Computed values

crystal, symmetry, method, total magnetic moment per atom [μB per atom]
titanium tin sulfide TiSnS4, No. 10, rev-vdW-DF2, 0.00
Nb3NaO5F6, No. 15, r2SCANh, 0.00
titanium tantalum carbide TiTaC2, No. 141, r2SCAN, 0.00
Hf2Fe4PbSr4Ba4O16Br6, No. 10, r2SCAN+U, 0.00
tantalum ruthenium carbide TaRu3C, No. 221, revTPSS, 0.00
scandium zirconium nitride ScZrN2, No. 194, r2SCAN+rVV10, 0.00
magnesium hafnium fluoride MgHfF6, No. 225, r2SCAN, 0.00
Ga2O3, C2/c, r2SCAN, 0.00